formula & symmetry & case & functional & remark & result \\
\hline
amorphous In-Zn-O with In:Zn = 1:5 & - & O atom (bonded to 1 In and 3 Zn; 3.55 Å from the defect) at an O vacancy (charge +2; the missing O was bonded to 4 Zn; nearest metals Zn at 1.9 Å, Zn at 2.0 Å, Zn at 2.1 Å, Zn at 2.5 Å and Zn at 2.9 Å) & HSE06 on r²SCAN geometries & such values missed their lab check; a learned potential made the glass; the sign means little, as η is near 1 & C_Q(¹⁷O) 1.76 MHz \\
Si-O bond cleavage in Si(OH)₃-OH by NH₂O⁻ in aqueous solution & - & explicit solvation by 3 further H2O, 1 mol dm⁻³ etchant, by an associative mechanism & PBE0-D3(BJ)/SMD//B3LYP-D4 & this method missed its lab check & ΔG of the reactant complex vs. separated reactants (25 °C) -33.1 kJ mol⁻¹; relative Gibbs energy of TS1 (Si-O formation, 25 °C, separated reactants taken as zero) 17.4 kJ mol⁻¹; free energy of the adduct intermediate relative to the isolated reactants at 25 °C 11.9 kJ mol⁻¹; ΔG‡(TS2) with respect to the separated reactants for Si–O bond scission at 25 °C 48.4 kJ mol⁻¹; free energy of the product complex with respect to the isolated reactants at 25 °C -9.8 kJ mol⁻¹ \\
amorphous InGaZnO4 with 6.9 OH per nm² & - & surface Ga atom (bonded to 5 O; 4.4 Å below the adsorbate-free surface's top heavy atom) beside reacted H2S (split into SH (on Zn) and H (on O)), coverage 0.86 per nm² & r²SCAN ΔSCF on r²SCAN+rVV10 geometries & its lab check passed, but had no case like this; one small patch, and a learned potential made the glass; the surface is metastable, as it has a lower form; other products may be lower & Ga 2p3/2 BE shift from the substrate signal 0.12 eV; initial-state contribution to the Ga 2p3/2 core-level shift relative to the substrate peak -0.01 eV; final-state component of the Ga 2p3/2 CLS (referenced to the substrate line) 0.13 eV \\
gas-phase dissociative ionization e⁻ + Ir(Me-amd) → Ir⁺ + Me-amd + 2 e⁻ & - & Me-amd: N,N'-dimethylacetamidinato & PBE0-D3(BJ)//ωB97X-D3(BJ) & not checked against measurements; includes a large, rough spin-orbit shift; a ground state's spin is unsure & 0 K thermochemical limit for the reaction 11.78 eV \\
gas-phase reaction Al(C2H5)3 → Al(C2H5)2(CH2) + CH3 & - & - & a collision-limit estimate on ωB97M-V//PBE0-D3(BJ) with Lindemann falloff & not checked against measurements & upper-limit log10 k (k in s⁻¹) at 300 °C with 100 Pa of N₂ as bath gas -12.2 \\
TiO₂ (anatase, 8 f.u.) with Ti partially replaced by 1 Ba and 2 Ta & - & lowest-energy configuration found, zero stress, space group P2, axes of the ideal anatase cell with a ≤ b & DFT-PBEsol & the same calculation in r2SCAN+rVV10 missed its lab check & soft phonon frequency for polarization along a 104 cm-1; polar soft-mode frequency ωSM along b 104 cm-1; frequency of the soft mode polarized along c 251 cm-1; soft-mode share of the a-axis lattice permittivity 0.17; soft-mode share of the b-axis lattice permittivity 0.17; fractional soft-mode contribution to ε_ion along c 0.33 \\
Cu & Fm3̄m & atomic F adsorbate on the (100)-oriented surface, unreconstructed vicinal (9 1̄ 1) face with terraces 11.4 Å across, ledges along [011] decorated with one F per 7.6 Å, each binding to 2 Cu of the edge row & DFT-PBEsol & not checked against measurements & energy relative to the most stable terrace site -0.31 eV \\
zinc-blende Si₀.₅Ge₀.₅ & - & interstitial F atom paired with an interstitial O atom, an ordered alloy, charge -1, Cs symmetry, local vibrational mode: the 2nd highest of 7 found about its light atoms & RPBE at r²SCAN's lattice & the defect has a further local mode, which wasn't calculated & harmonic mode frequency ω (64-site supercell, Brillouin zone sampled at one point) 520 cm-1 \\
AlH2Cl adsorbed on Ir(111) & - & - & rev-vdW-DF2 & this method missed its lab check on binding energies; a bond is so stretched that an adsorbate may be little more than its pieces & harmonic free energy of adsorption at 10 Pa and 200 °C -2.83 eV; harmonic free energy of adsorption at 10 Pa and 300 °C -2.58 eV; harmonic free energy of adsorption at 10 Pa and 400 °C -2.33 eV \\
Si dangling bond (backed by two Si and one O) with added F near the interface of HfO2/nitrided SiO2 on Si(001) & - & depth 0.4 Å in the Si, upper (001) face against SiO₂, interface 1 & DFT-r2SCAN & one site in one model; shallow levels aren't counted; a lower structure may be missing & stable charge state throughout the Si band gap 0.00 e \\
Zn-Sn co-doped wurtzite AlN with 12.5% Zn and 12.5% Sn on the cation sites & - & no applied stress, one SQS realization with cell contents Al₃₆Zn₆Sn₆N₄₈ & r²SCAN+rVV10 & - & mean Z* of N normal to the c axis -2.56 e; Z*33(N), mean, with axis 3 along c -2.71 e \\
reaction Cu(dmap)* → Cu(CH3N(CH3)CH2CH(CH2)O)* + H* on Al-terminated θ-CuAl2(001) & - & dmap: 1-dimethylamino-2-propoxide & RPBE//rev-vdW-DF2 & this method puts whole depositions too far uphill & surface reaction energy ΔE, each adsorbate in its own cell 0.28 eV \\